Computed values

Ca2RuIrSn4 (Amm2) by r²SCAN+SOC -> electronic DOS in a window of about ±0.4 eV centered on the Fermi energy 0.431 states/eV per atom
Ta6AuSb (P-4m2) by TASK -> electronic DOS in a window of about ±0.4 eV centered on the Fermi energy 0.806 states/eV per atom
LiCu2AgO4 (Pmm2) by r²SCAN -> electronic DOS in a window of about ±0.4 eV centered on the Fermi energy 0.402 states/eV per atom
Tl2TiFCl4 (P4/mmm), neutral Cl vacancy (VCl), 32-atom host supercell by GGA-PBEsol -> electronic DOS in a window of about ±0.4 eV centered on the Fermi energy 0.394 states/eV per atom, spin polarisation near the Fermi level 98.44 %, total spin moment m_s of the cell 5 μ_B, largest atomic spin magnetic moment 0.909 μ_B
RuRh5Pd2 (I4/mmm), neutral Rh-on-Pd antisite, 32-atom cell by GGA-PBEsol -> electronic DOS in a window of about ±0.4 eV centered on the Fermi energy 1.277 states/eV per atom
Ta3Pd (Pm-3n), Zn-on-Pd substitution (ZnPd), substitution level 1/8 by MS-PBEl -> electronic DOS in a window of about ±0.4 eV centered on the Fermi energy 0.933 states/eV per atom
Sc6Bi3SbTe2 (C2) by GGA-PBEsol -> electronic DOS in a window of about ±0.4 eV centered on the Fermi energy 0.471 states/eV per atom, energy relative to the composition-weighted average of Sc3Sb2Te and Sc3Bi2Te in their C2/c forms -0.104 meV atom⁻¹
Sc2Cu3Al (P63/mmc), neutral Al vacancy, 36-atom cell by GGA-PBEsol (remark: doubtful: the average over energy may be far from the value at the Fermi level itself, and can even change the other way) -> electronic DOS in a window of about ±0.4 eV centered on the Fermi energy 0.809 states/eV per atom
TiCoNi2Al4 (P4/mmm), neutral Al vacancy, 32-atom cell by r²SCAN -> electronic DOS in a window of about ±0.4 eV centered on the Fermi energy 0.535 states/eV per atom
molybdenum monoarsenide (P3m1), Bi-on-As substitution (BiAs), substitution level 1/18 by r²SCAN -> electronic DOS in a window of about ±0.4 eV centered on the Fermi energy 0.463 states/eV per atom
1T-niobium disulfide (P-3m1), Ru-on-Nb substitution (RuNb), substitution level 1/9 by MN12-L -> electronic DOS in a window of about ±0.4 eV centered on the Fermi energy 0.397 states/eV per atom
ZrIrSn (P-62c) by r²SCAN+SOC -> electronic DOS in a window of about ±0.4 eV centered on the Fermi energy 0.323 states/eV per atom
W (Im-3m), Cd substituting for W, 1 in 32 by r²SCAN -> electronic DOS in a window of about ±0.4 eV centered on the Fermi energy 0.408 states/eV per atom
Ni4Ga3Ge (R3) by r²SCAN -> electronic DOS in a window of about ±0.4 eV centered on the Fermi energy 0.275 states/eV per atom
Ca3Pt2Ge3 (P21/m), neutral Ca vacancy (VCa) (9-fold site), 32-atom host supercell by HSE -> electronic DOS in a window of about ±0.4 eV centered on the Fermi energy 0.399 states/eV per atom
MgPtTe (F-43m), I-on-Te substitution (ITe), substitution level 1/8 by HSE -> electronic DOS in a window of about ±0.4 eV centered on the Fermi energy 0.145 states/eV per atom